Calculated properties

Formula  Case  Method  Remark  Result
Ir(cyclo-CH₂CHCHCHCHCH)* → Ir* + cyclo-CH₂CHCHCHCHCH* on Ir(211)  -  harmonic transition-state theory on rev-vdW-DF2  this method missed its lab check on barriers; a lower path, on which other bonds change too, may exist  log10(k1/s⁻¹), forward step, T = 200 °C 3.9; log10(k1/s⁻¹), forward step, T = 300 °C 5.4; log10(k1/s⁻¹), forward step, T = 400 °C 6.6; log10(k_rev/s⁻¹) at 300 °C, per site at unit coverages 5.6
reaction CH₃CH* + O* → CH₂CH* + OH* on the Pt(111) surface  -  harmonic transition-state theory on rev-vdW-DF2  this method missed its lab check on barriers  log10 of the forward rate coefficient in s⁻¹ per surface site at 200 °C, for unit coverages of the reactants 2.5; log10 of the forward rate coefficient in s⁻¹ per surface site at 300 °C, for unit coverages of the reactants 4.4; log10 of the forward rate coefficient in s⁻¹ per surface site at 400 °C, for unit coverages of the reactants 5.7; log10(k_rev/s⁻¹) at 300 °C, per site at unit coverages 2.9
the reaction CH3CCHCCH* → CH3CCHC* + CH* on Ni/Si-terminated NiSi(111)  -  harmonic transition-state theory on RPBE//rev-vdW-DF2  -  log10(k1/s⁻¹), forward step, T = 200 °C -2.9; log10(k1/s⁻¹), forward step, T = 300 °C 0.0; log10(k1/s⁻¹), forward step, T = 400 °C 2.0; log10(k_rev/s⁻¹) at 300 °C, per site at unit coverages 1.0
surface reaction Mo(CH₂CHCH₂)* + O* = Mo* + CH₂CH(CH₂)O* on the (110) facet of Mo  -  harmonic transition-state theory on r2SCAN+rVV10//rev-vdW-DF2  the same calculation in rev-vdW-DF2 missed its lab check on barriers; only an estimate, as no saddle converged  log10 of the forward rate coefficient in s⁻¹ per surface site at 200 °C, for unit coverages of the reactants -9.2; log10 of the forward rate coefficient in s⁻¹ per surface site at 300 °C, for unit coverages of the reactants -5.3; log10 of the forward rate coefficient in s⁻¹ per surface site at 400 °C, for unit coverages of the reactants -2.5; log10(k_rev/s⁻¹) at 300 °C, per site at unit coverages 11.5
the reaction Ru(cymene)(tmm)* → Ru(cyclo[C(C(CH3)2)CHCHC(CH3)CHCH])(tmm)* + H* on Ru(0001)  cymene: p-cymene, tmm: trimethylenemethane  harmonic transition-state theory on RPBE//rev-vdW-DF2  the reactant is unbound in this method, so this means little  log10(k1/s⁻¹), forward step, T = 200 °C 9.8; log10(k1/s⁻¹), forward step, T = 300 °C 10.3; log10(k1/s⁻¹), forward step, T = 400 °C 10.7
the reaction TiCp2* → Ti(Cp)* + (Cp)* on Si-terminated C54-TiSi2(111)  -  harmonic transition-state theory on optB88-vdW//rev-vdW-DF2  the same calculation in rev-vdW-DF2 missed its lab check on barriers; DFT didn't follow the whole path  log10(k1/s⁻¹), forward step, T = 200 °C 3.8; log10(k1/s⁻¹), forward step, T = 300 °C 5.3; log10(k1/s⁻¹), forward step, T = 400 °C 6.4
elementary step Co(PF₃)₃* → Co(PF₃)₂* + PF₃* on CoSi(100) with mixed Co/Si termination  -  harmonic transition-state theory on rev-vdW-DF2  this method missed its lab check on barriers; no saddle, as the path falls straight to the products  log10(k1/s⁻¹), forward step, T = 200 °C 11.2; log10(k1/s⁻¹), forward step, T = 300 °C 11.4; log10(k1/s⁻¹), forward step, T = 400 °C 11.6
decomposition of adsorbed CCC to adsorbed C2 and adsorbed atomic carbon on Si-terminated Mo₅Si₃(110)  -  harmonic transition-state theory on rev-vdW-DF2  this method missed its lab check on barriers; the saddle has no imaginary mode on a rigid slab  log10(k1/s⁻¹), forward step, T = 200 °C -5.5; log10(k1/s⁻¹), forward step, T = 300 °C -2.3; log10(k1/s⁻¹), forward step, T = 400 °C 0.0; log10(k_rev/s⁻¹) at 300 °C, per site at unit coverages 8.5
the reaction CCHCHCHCHC* → CCHCHCCHC* + H* on Rh(111)  -  harmonic transition-state theory on r2SCAN+rVV10//rev-vdW-DF2  the same calculation in rev-vdW-DF2 missed its lab check on barriers; the slab's lower magnetic state isn't used  log10(k1/s⁻¹), forward step, T = 200 °C 5.3; log10(k1/s⁻¹), forward step, T = 300 °C 6.8; log10(k1/s⁻¹), forward step, T = 400 °C 7.9; log10(k_rev/s⁻¹) at 300 °C, per site at unit coverages 6.0
the reaction CF2* → CF* + F* on W(110)  -  harmonic transition-state theory on rev-vdW-DF2  this method missed its lab check on barriers; no saddle, as the path falls straight to the products  log10(k1/s⁻¹), forward step, T = 200 °C 12.5; log10(k1/s⁻¹), forward step, T = 300 °C 12.5; log10(k1/s⁻¹), forward step, T = 400 °C 12.5; log10(k_rev/s⁻¹) at 300 °C, per site at unit coverages -8.7
reaction P2* → 2 P* on Ru/Si-terminated CsCl-type RuSi(110)  -  harmonic transition-state theory on r2SCAN+rVV10//rev-vdW-DF2  the same calculation in rev-vdW-DF2 missed its lab check on barriers  log10(k1/s⁻¹), forward step, T = 200 °C 7.1; log10(k1/s⁻¹), forward step, T = 300 °C 8.0; log10(k1/s⁻¹), forward step, T = 400 °C 8.7; log10(k_rev/s⁻¹) at 300 °C, per site at unit coverages 8.9
the reaction Ti(cyclo[CCHCHCHCHCH])* → Ti* + cyclo[CCHCHCHCHCH]* on Si-terminated TiSi(210) (axes b < c < a)  -  harmonic transition-state theory on r2SCAN+rVV10//rev-vdW-DF2  the same calculation in rev-vdW-DF2 missed its lab check on barriers  log10(k1/s⁻¹), forward step, T = 200 °C -9.5; log10(k1/s⁻¹), forward step, T = 300 °C -5.4; log10(k1/s⁻¹), forward step, T = 400 °C -2.5; log10(k_rev/s⁻¹) at 300 °C, per site at unit coverages 10.4
Ta(NH₂)Br₂* + H* → Ta(NH₂)Br* + HBr* on the N-terminated ε-TaN(101̄1) surface  -  harmonic transition-state theory on rev-vdW-DF2  this method missed its lab check on barriers; no saddle, and the path may rise further  log10 of the forward rate coefficient in s⁻¹ per surface site at 200 °C, for unit coverages of the reactants -19.3; log10 of the forward rate coefficient in s⁻¹ per surface site at 300 °C, for unit coverages of the reactants -13.5; log10 of the forward rate coefficient in s⁻¹ per surface site at 400 °C, for unit coverages of the reactants -9.4; log10(k_rev/s⁻¹) at 300 °C, per site at unit coverages 4.2
surface reaction Mo(OH)Cl₂(ads) → Mo(OH)Cl(ads) + Cl(ads) on the Mo/N-terminated (001) plane of β-Mo₂N  -  harmonic transition-state theory on optB88-vdW//rev-vdW-DF2  the same calculation in rev-vdW-DF2 missed its lab check on barriers  log10(k1/s⁻¹), forward step, T = 200 °C 12.3; log10(k1/s⁻¹), forward step, T = 300 °C 12.4; log10(k1/s⁻¹), forward step, T = 400 °C 12.4; log10(k_rev/s⁻¹) at 300 °C, per site at unit coverages 10.2
the reaction Si3H8* → SiH3SiH2* + SiH3* on Si-terminated CoSi2(111)  -  harmonic transition-state theory on optB88-vdW//rev-vdW-DF2  the same calculation in rev-vdW-DF2 missed its lab check on barriers; an adsorbed state has a lower form, perhaps behind a barrier  log10(k1/s⁻¹), forward step, T = 200 °C 2.7; log10(k1/s⁻¹), forward step, T = 300 °C 4.3; log10(k1/s⁻¹), forward step, T = 400 °C 5.4
cyclo[CH₂CH₂CH₂CHCH₂CH₂CHCH]* → cod* + H* on Cu(111)  cod: 1,5-cyclooctadiene  harmonic transition-state theory on RPBE//rev-vdW-DF2  -  log10(k1/s⁻¹), forward step, T = 200 °C 10.1; log10(k1/s⁻¹), forward step, T = 300 °C 10.7; log10(k1/s⁻¹), forward step, T = 400 °C 11.1; log10(k_rev/s⁻¹) at 300 °C, per site at unit coverages 5.6